{"formula": "Ce6TiSi2S14", "sg": "P3, #143", "xc": "r2SCAN meta-GGA", "opposite-spin valence band edge below the VBM [eV]": 1.72, "absolute difference between majority- and minority-spin CBM energies [eV]": 0.27}
{"formula": "Cs2PbCo3F12", "sg": "P-1", "xc": "r²SCAN+U", "opposite-spin valence band edge below the VBM [eV]": 0.68, "absolute difference between majority- and minority-spin CBM energies [eV]": 0.02}
{"formula": "C19H11Cl2MnN3", "sg": "P-1, #2", "xc": "r²SCAN+rVV10", "opposite-spin valence band edge below the VBM [eV]": 1.09, "absolute difference between majority- and minority-spin CBM energies [eV]": 0.09}
{"formula": "Li2Y2PaSe6", "sg": "C2/m, #12", "xc": "r²SCAN+rVV10", "opposite-spin valence band edge below the VBM [eV]": 1.55, "absolute difference between majority- and minority-spin CBM energies [eV]": 0.11}
{"formula": "K2Co3S4", "sg": "Fmmm, #69", "xc": "r2SCAN meta-GGA", "opposite-spin valence band edge below the VBM [eV]": 0.19, "absolute difference between majority- and minority-spin CBM energies [eV]": 0.13}
{"formula": "CrSnF4", "sg": "I41md, #109", "xc": "r²SCAN+U", "opposite-spin valence band edge below the VBM [eV]": 1.83, "absolute difference between majority- and minority-spin CBM energies [eV]": 0.73}
{"formula": "Ag4PdF7", "sg": "P1, #1", "xc": "r2SCAN meta-GGA", "opposite-spin valence band edge below the VBM [eV]": 0.03, "absolute difference between majority- and minority-spin CBM energies [eV]": 0.99}
{"formula": "ZnNi2IrO6", "sg": "R3, #146", "xc": "r²SCAN+U", "opposite-spin valence band edge below the VBM [eV]": 0.17, "absolute difference between majority- and minority-spin CBM energies [eV]": 2.64}
{"formula": "PaFe4P12", "sg": "Im-3, #204", "xc": "r2SCAN meta-GGA", "opposite-spin valence band edge below the VBM [eV]": 0.73, "absolute difference between majority- and minority-spin CBM energies [eV]": 0.14}
{"formula": "KCeHg2Br8", "sg": "P-1, #2", "xc": "r²SCAN+rVV10", "opposite-spin valence band edge below the VBM [eV]": 1.73, "absolute difference between majority- and minority-spin CBM energies [eV]": 0.01}
{"formula": "CsK2WF6", "sg": "P21/c, #14", "xc": "r²SCAN+U", "opposite-spin valence band edge below the VBM [eV]": 3.91, "absolute difference between majority- and minority-spin CBM energies [eV]": 0.18}
{"formula": "PuTcF7", "sg": "P21", "xc": "r²SCAN+U", "opposite-spin valence band edge below the VBM [eV]": 1.49, "absolute difference between majority- and minority-spin CBM energies [eV]": 1.32}